Computed values

Crystal, System, Theory, Remark, Result
"hydrogen in an interstitial site at the Si(110)/SiO2 interface, graded-interface model", sheet concentration of 0.8×10¹⁴ atoms/cm², r2SCAN, another sort of site lies lower; an idealized interface; this method failed its lab check, segregation energy (from the interior of Si) -0.70 eV; potential step from the dopant (rise of SiO2's bands against Si's) -0.08 eV
In0.25Ga0.75As on (001) GaAs with C substitution for As at the interface, sheet concentration of 0.78×10¹⁴ atoms/cm², r2SCAN, -, segregation energy (from the interior of GaAs) -0.10 eV; segregation energy (from the interior of In0.25Ga0.75As) 0.03 eV
interfacial Mg_Ge or Mg_Si defect in the Si0.75Ge0.25/Si(110) heterostructure, sheet concentration of 1.19×10¹⁴ atoms/cm², r2SCAN, another sort of site lies lower; the alloy is an ordered stand-in, segregation energy (from the interior of Si) -0.20 eV; segregation energy (from the interior of Si0.75Ge0.25) 0.04 eV; partition energy (inside Si0.75Ge0.25 less inside Si) -0.24 eV
Ge in place of Si at the interface of Sc3Si5(11-20) on Si(001), 0.56×10¹⁴ per cm², r2SCAN, an idealized interface; this method failed its lab check, segregation energy (from the interior of Si) -0.22 eV; segregation energy (from the interior of Sc3Si5) -0.16 eV; shift of the electron barrier (doped less clean) 0.01 eV